First-principles data

We ran HSE03 on a freestanding sheet of CdPbO₂ (remark: doubtful) and found that its CBM depth below vacuum is 2.3 eV. When HfO2 (phase not stated) is measured, the band gap is 5.8 eV (approximate). We ran optB88-vdW on hafnium(IV) oxide (HfO₂) in P4₂/nmc and found that its theoretical band gap is 4.7 eV. When Sr₄P₃ in I4̄3d is calculated with PET-OMat-S (machine-learned potential) (remark: without LO-TO splitting), the highest optical phonon frequency at Γ is 216 cm-1. When yttrium orthotantalate (YTaO₄) in P4̄m2 is calculated with DFT-PBE, the reciprocal of the direction-averaged inverse hole effective mass is 1.413 m₀. We ran DFT-PBE on Cu₂PbGeSe₄ in I4̄ and found that its heat of formation is -0.2 eV atom⁻¹. We ran RPBE on wurtzite GaSb in P63mc and found that its volume per atom is 31 A^3/atom. We ran DFT-HSE06 on LiScCoH₅ in P4/nmm (biaxial ε_∥ = -3%, (001) plane) (remark: doubtful: the step to a band edge, which was taken from another method's bands, may not hold here) and found that its theoretical E_g^dir is 1.412 eV. Experimentally, unstrained SrTiO3 (cubic perovskite, Pm-3m) has a density of 5.118 g/cm³ (ceramic, X-ray (theoretical) density from measured unit cell volume, X-ray diffraction). When SrTiO3 in Imma (-0.8% biaxial strain in the (001) plane) is calculated with DFT-PBE, the cell parameter a is 5.525 angstrom, the b-axis length is 7.806 angstrom, the lattice parameter c is 5.608 angstrom, the density is 5.039 g/cm3, the ⟨d_NN⟩ is 2.097 angstrom and the shortest Ti–X distance (X in the first shell) is 1.960 angstrom. Experimentally, Mo2B (I4/mcm) has a = 5.54, c = 4.74 Å (CuAl2 type (C16)) and a density of 9.26 g/cm³ (tetragonal). We ran DFT-r2SCAN on tetragonal dimolybdenum boride and found that its cell parameter a is 5.545 angstrom, its lattice parameter c is 4.755 angstrom, its density is 9.209 g/cm3 and its ⟨d_NN⟩ is 2.378 angstrom. We ran HSEsol on TiGeO4 in P-4m2 and found that its theoretical E_g^dir is 3.561 eV. We ran PBE0@PBE on Hg₂BrI in I4mm (ε_biax = +3% in the (110) plane, all other strains zero) (remark: doubtful: the k-points may have missed a band edge, or a crossing of bands) and found that its theoretical E_g^dir is 3.827 eV. When AgGa₃ in Cmmm is calculated with SevenNet-l3i5 (machine-learned potential) (remark: doubtful: it relaxed to a cell whose proportions differ from the given one's by over 8%), the volume per atom is 19 A^3/atom. We ran Tersoff (force field) on Ge₉Si₇ in Pm (biaxial ε_∥ = +2.4%, (100) plane) and found that its strain energy per atom is 13.54 meV atom⁻¹ and its mean in-plane stress σ_∥ (positive = tensile) is 4.071 GPa. We ran PET-MAD-S 1.6 (machine-learned potential) on HfZrN₂ in P4/mmm and found that its volume per atom is 12 A^3/atom. When Ti3CN in R-3 is calculated with DFT-PBEsol, the heat of formation is -1.2 eV atom⁻¹. We ran DFT-PBEsol on Ce₃ZrO₈ in C2/m (biaxial ε_∥ = -0.75%, (100) plane) and found that its maximum distance from O to its first-shell neighbors is 2.753 angstrom and its strain perpendicular to the (100) plane is 0.873 %.